A neutral Hg vacancy (VHg) (site 2 of 3) in CdHg3Zn2Te6 in Pm (24-atom supercell, elemental reference states) was studied in vdW-DF-cx (remark: doubtful: it includes the strain energy of another functional's geometry), where its energy of formation equals 1.47 eV.

Within DFT-r2SCAN, the (001) surface plane of Hf6Fe5Co in Immm (film 19.8 angstroms in thickness) (remark: doubtful) is found to have a WF of 4.51 eV.